Computed values

* Ba2YVO6 in Amm2: r²SCAN theoretical band-gap energy 2.64 eV